Calculated properties

crystal; symmetry; functional; result
WReSe2Te2; P3m1; PBE+D3(BJ); "length of lattice vector a 3.367 Å; unit cell dimension c 13.28 Å; volumetric mass density 9.978 g/cm^3; average nearest-neighbor distance ⟨dNN⟩ 2.592 Å"
Dy4GdGa3; I4/mcm; PBE+U; "length of lattice vector a 7.614 Å; unit cell dimension c 14.32 Å"